First-principles data

r2SCAN meta-GGA predicts that an Ta-terminated rock-salt TaN(111) barrier layer of 7 atomic planes between fcc Rh(111) leads (listed from the bottom up, matched at 4:3:4 surface cells, strained by up to 0.1%, each crystal's close-packed rows turned from the last one's by 30° then 30°, the two leads aligned) (remark: this method missed its lab check; an idealized interface; it has moments that may be an artifact) has a work of adhesion W_ad of the interface between TaN and the top Rh layer of 5.95 J m⁻².

r2SCAN-D4//ωB97X-D3(BJ) predicts that the gas-phase dissociative electron attachment e⁻ + GeH3Cl → GeH2Cl⁻ + H (remark: not checked against measurements) has a thermochemical threshold at 0 K of 1.15 eV.

HSE06 on r2SCAN geometries predicts that P-4m2 Si3Ge doped with 1.5×10²¹ cm⁻³ Bi (4.17% of the Si sites) (ordered alloy, periodic array of neutral dopants, site beside 2 Si and 2 Ge, at the undoped r2SCAN lattice, site symmetry mm2, no spin-orbit coupling) (remark: this method missed its lab check; another form is close in energy, and other methods may prefer it; the sampled k-points may miss some valleys) has an E_F − E_V of 1.302 eV, an optical m* for n-type carriers of 0.448 m_0 and an unscreened plasma frequency of 2.15 eV.

PBE0-D3(BJ)//ωB97X-D3(BJ) predicts that the gas-phase reaction Hf(CH3)2Cp2 + HOSiH2OSiH2OH → Hf(OSiH2OSiH2OH)(CH3)Cp2 + CH4 (second reactant: a molecular model of a pair of neighbouring silanols; surface modeled: silica) (remark: not checked against measurements; a proton relay through the neighboring OH wasn't searched, and can be far lower) has an activation enthalpy ΔH‡ at 298 K for the singlet pathway from isolated reactants of -4.3 kJ/mol.

r2SCAN meta-GGA predicts that an O atom (bonded to 4 In; 3.02 Å from the defect) at an O vacancy (charge +2; the missing O was bonded to 4 In; nearest metals In at 2.3 Å, In at 2.4 Å, In at 2.4 Å, In at 2.8 Å and In at 3.4 Å) in amorphous InGaZnO_x (In/Ga/Zn molar ratio 10/1/1) (remark: such values missed their lab check; a learned potential made the glass) has a ¹⁷O C_Q of 1.76 MHz and a quadrupole asymmetry parameter η of 0.42.

r2SCAN meta-GGA gives a Zn atom (with a share of the trapped electrons; neighbours O at 1.94, 1.99 and 1.99 Å; nearest metal In at 2.58 Å; 2.2 Å from the defect) at an O vacancy holding one H (charge -1; as H on metal; the missing O was bonded to 1 In and 3 Zn; nearest metals In at 1.4 Å, Zn at 2.2 Å, Zn at 2.4 Å, Zn at 3.0 Å and In at 3.2 Å) in amorphous InGaZnO4 (remark: a learned potential made the glass; metals trap two of the electrons, and in HSE06 such forms are almost never as stable as charge +1; includes a lasting rearrangement of the glass) a sphere-projected s population difference for the same atom (defective minus defect-free) of 0.06.

ωB97M-V//r2SCAN+rVV10 predicts that the reaction Ni(CH3COO)* + CH3COOH(g) → Ni(CH3COO)2* + H* (on O) at a top Ni atom (originally bonded to 5 O) on clean NiO(100) (1.38 nm² cell) (remark: not checked against measurements) has a reaction energy of the ligand uptake step of -0.80 eV.

PBE0-D3(BJ)//ωB97X-D3(BJ) gives the TiCl3⁻ + OCH2CF3 channel of dissociative attachment to TiCl3(OCH2CF3) in the gas phase (remark: not checked against measurements) a thermochemical threshold at 0 K of 1.80 eV.

scalar-relativistic PBE0 predicts that an isolated Cu⁰–Sr⁰ atom pair (lowest electronic state found, head-on collision, by centre-of-mass energy) (remark: not checked against measurements) has an apsis of the collision at 1000 eV of 0.599 Å and an apsis of the collision at 3000 eV of 0.4167 Å.

ωB97X-D3(BJ) predicts that the bimolecular gas-phase addition step HI + WOF4 → W(OH)F4I has an entropy change from separated reactants to the transition state on the singlet potential energy surface at 298 K and 1 bar of -139.5 J/(mol K) and a vibrational zero-point component of Δ‡H on the singlet PES referenced to the separated reactants of -0.9 kJ/mol.

r2SCAN+rVV10 predicts that cubic zinc-blende AlN with 8.33% of the cations substituted by Ca and 8.33% by Ge (stress-free, one quasi-random Al40Ca4Ge4N48 cell) has an average effective coordination number of Al of 3.9, an average bond length of Al of 1.896 Å, an average effective coordination number of Ge of 3.9, an average bond length of Ge of 1.884 Å, an average effective coordination number of Ca of 4.0 and an average bond length of Ca of 2.228 Å.

PW6B95-D3(BJ)//ωB97X-D3(BJ) gives the gas-phase reaction Al(CH3CH(CH3)O)(CH3)2 + SiCl(OSiH3)3 → Al(CH3)2Cl + Si(OSiH3)3(OCH(CH3)2) (second reactant: a molecular model of a chloride; surface modeled: silica) (remark: not checked against measurements) an enthalpy change of the reaction at 298 K of -50.6 kJ/mol.

transition-state theory on rev-vdW-DF2//r2SCAN+rVV10 predicts that the reaction O-H* + Hf(NMe2)4 → O-Hf(NMe2)3* + HNMe2 (Hf(NMe2)4 = tetrakis(dimethylamido)hafnium) at a full inhibitor layer of aniline (bound by aniline + OH* → C6H6N* + H2O; 4.5 per nm²), less one molecule per cell, on amorphous Al2O3 with 7.2 OH per nm² (1.11 nm² cell, gas at 10 Pa) (remark: not checked against measurements; from a constrained structure, not a true saddle; one patch of a glass that a learned potential made; the slab has a lower form; with estimated vibrations) has a log10 of the rate constant from the adsorbed state in s⁻¹ at 250 °C of -36.2.

ωB97M-V//r2SCAN+rVV10 gives PH3 on clean Cu2O(111) (coverage 0.81 per nm², intact) (remark: not checked against measurements; distant slab atoms move, so it may depend on the cell's size; the surface is metastable, as it has a lower form) an E_ads (negative for stable adsorption) of -1.64 eV.

r2SCAN+rVV10 gives the reaction Cl* + H* → HCl(g) (recombinative desorption) at two neighbouring atoms of a step's edge (Si-Cl and Ge-H) on otherwise H-passivated Si(001)-2×1 surface with non-rebonded SB steps (4.73 nm² cell) (remark: a state with two lone dangling bonds may have a lower, spin-polarized form; its electronic state is in doubt) a zero-point energy correction to the reaction energy to the separated products of -0.07 eV.

r2SCAN molecular dynamics predicts that one impact of a neutral 25 eV Ar atom on Si(100)-2×1 fully covered by H-Si-Si-H dimers (incident along the normal, on a line that passes 1.92 Å from Si 1.2 Å below the top and 0.14 Å from Si 2.5 Å below the top, slab at 0 K, depths below the host's highest atom, negative above it) (remark: one trajectory, not a mean) has a shortest projectile–atom distance in the 1.2 fs snapshot of 3.02 Å, a shortest projectile–atom distance in the 7.1 fs snapshot of 2.81 Å, a shortest projectile–atom distance in the 13 fs snapshot of 2.75 Å, a shortest projectile–atom distance in the 19 fs snapshot of 2.77 Å, a shortest projectile–atom distance in the 25.1 fs snapshot of 2.37 Å and a shortest projectile–atom distance in the 31.7 fs snapshot of 1.98 Å.

LC-ωPBE-D3(BJ)/SMD//B3LYP-D4 predicts that the aqueous cleavage of the Si-O bond of Si(OPO(OH)2)(OSiH3)2-OSiH3 (a cluster model of SiO2) by H3PO4 (3 further explicit waters, etchant at 1 mol/L, associative path) (remark: this method missed its lab check) has a Gibbs free energy of activation ΔG‡ at 25 °C for the greatest climb from the reactants or any previously reached minimum of 43.4 kJ/mol and a decadic logarithm of the Eyring–Polanyi rate per bond in s⁻¹ at 25 °C with etchant at 1 mol dm⁻³ of 5.2.

ωB97X-D3(BJ) gives the gas-phase insertion Pt(MeCp)(CH3)3 + SiH2 → Pt(SiH2CH3)(MeCp)(CH3)2 an entropy change from separated reactants to the transition state on the singlet potential energy surface at 298 K and 1 bar of -184.6 J/(mol K) and a vibrational zero-point component of Δ‡H on the singlet PES referenced to the separated reactants of 13.6 kJ/mol.

a collision-limit estimate on r2SCAN-D4//PBE0-D3(BJ) gives the gas-phase reaction YCp2(NMe2) → YCp2 + NMe2 (remark: not checked against measurements) a log10 k_∞ (s⁻¹), upper bound, 200 °C of -16.3, a log10 k_∞ (s⁻¹), upper bound, 300 °C of -10.0 and a log10 k_∞ (s⁻¹), upper bound, 400 °C of -5.5.

rev-vdW-DF2 predicts that ring fragment cyclo[CCCHCHCH] adsorbed on the Al-terminated Al3Ta(110) facet (remark: this method missed its lab check) has an energy of formation from CH4(g) and H2(g) of 6.23 eV.

r2SCAN+rVV10 predicts that the etch step XeF2(g) → F (on 1 Ir) + XeF (near the surface, with no covalent bond to it) (XeF2 breaking its Xe-F bond) on clean IrO2(110) (1.20 nm² cell) (remark: not checked against measurements) has an energy of the product relative to the separated reactants of -2.87 eV.

PBEsol ΔSCF on r2SCAN+rVV10 geometries gives a Si atom (in a molecule with no bond to the surface; bonded to N and 3 C; one of 2 alike) of intact adsorbed SiMe3(NHSiMe3) on α-cristobalite SiO2(101) with 4.9 single silanols per nm² (coverage 0.61 per nm²) (remark: not checked against measurements) a core-level Si 2p3/2 binding-energy shift (relative to Si bonded to N and 3 C in gaseous SiMe3(NHSiMe3)) of 0.05 eV.

HSE06 + Boltzmann transport with a constant mean free path gives CaHgPb [P63/mmc] (r2SCAN structure) (remark: the same calculation in r2SCAN missed its lab check) an effective carrier density derived from the magnitude of the averaged Hall coefficient at 295 K of 1.73 ×10²² cm⁻³ and a Hall mobility μ_H at 295 K per nanometer of mean free path of 1.63 cm²/(V s).

r2SCAN ΔSCF on r2SCAN+rVV10 geometries predicts that a Cl atom (bonded to Ti, and to Ni of the surface) of intact adsorbed TiCl4 on bare NiSi (010) substrate (Pnma axes, b < a, c) (coverage 0.89 per nm²) (remark: its lab check passed, but had no case like this; the thin slab distorts; the surface is metastable, as it has a lower form; may be in another magnetic state; at best metastable, as a reacted form is lower) has a Cl 2p3/2 binding energy (referenced to the Fermi level, calibrated to one measured line) of 198.30 eV.